DFT results

At the HISS level, D019 MoCo₃ shows a near-Fermi-level density of states (DOS, window half-width ≈ 0.4 eV) of 0.506 states/eV per atom, a spin polarisation near the Fermi level of -1.15 % and a maximum local spin moment of 2.066 Bohr magnetons.
At the r2SCAN+D3(BJ)+SOC level, orthorhombic Sr₂IrAuIn₄ [No. 38] shows a near-Fermi-level density of states (DOS, window half-width ≈ 0.4 eV) of 0.445 states/eV per atom.
According to GGA-PBEsol, monoclinic Y₆BiSe₅ [No. 12] has a near-Fermi-level density of states (DOS, window half-width ≈ 0.4 eV) of 0.446 states/eV per atom, an isotropic shear modulus μ (Hill approximation) of 37.52 GPa, a Young's modulus (Voigt–Reuss–Hill average) of 97.34 GPa, a VRH Poisson's ratio of 0.297, a polycrystalline longitudinal sound velocity of 4.476 km/s and a transverse acoustic velocity vT in polycrystalline form of 2.404 km/s.
According to HISS, a neutral Ta vacancy in TaPt2SSe5 [Cm] (36-atom cell) has a near-Fermi-level density of states (DOS, window half-width ≈ 0.4 eV) of 0.147 states/eV per atom.
At the optB88-vdW level, tetragonal Mg₆ZnGa [No. 139] (remark: doubtful) shows a near-Fermi-level density of states (DOS, window half-width ≈ 0.4 eV) of 0.357 states/eV per atom.
According to r2SCAN+SOC, rhombohedral Ta₃W₃Mo [No. 160] has a near-Fermi-level density of states (DOS, window half-width ≈ 0.4 eV) of 0.610 states/eV per atom.
According to HSE, a neutral P vacancy (next to 3 Hf and 6 Os) in trigonal HfOsP [No. 157] (27-atom cell) has a near-Fermi-level density of states (DOS, window half-width ≈ 0.4 eV) of 0.227 states/eV per atom.
At the r²SCAN level, substitutional Au on the Cu site in orthorhombic AgCuNiSn [No. 40] (1 in 8) shows a near-Fermi-level density of states (DOS, window half-width ≈ 0.4 eV) of 0.415 states/eV per atom.
At the HISS level, substitutional Al on the In site (site 3 of 3) in monoclinic In₃Ga₃P₂Sb₄ [No. 8] (1 in 9) shows a near-Fermi-level density of states (DOS, window half-width ≈ 0.4 eV) of 0.031 states/eV per atom.
At the HSE12s level, orthorhombic Au₆Ag₅Cu [No. 71] shows a near-Fermi-level density of states (DOS, window half-width ≈ 0.4 eV) of 0.228 states/eV per atom.
At the OFR2 level, substitutional Al on the In site (site 2 of 5) in trigonal Ag₉In₅ [No. 156] (20% Al) shows a near-Fermi-level density of states (DOS, window half-width ≈ 0.4 eV) of 0.320 states/eV per atom.
According to r2SCAN+rVV10, a neutral Si vacancy in tetragonal ordered CaIrGe₀.₅Si₀.₅ [No. 99] (24-atom cell) has a near-Fermi-level density of states (DOS, window half-width ≈ 0.4 eV) of 0.467 states/eV per atom.